Simulation summary

crystal; symmetry; theory; net magnetic moment [μB/atom]
CuAl2B2; P4/mbm; DFT-PBEsol; 0.00
TiSeF₈; Immm; r2SCAN+rVV10; 0.00